Computed values

gaseous NiOCl2
functional: ωB97M-V//ωB97X-D3(BJ)
remark: the singlet is spin-contaminated, so the true gap may be twice this
energy of the singlet relative to the quintet: 23.2 kJ/mol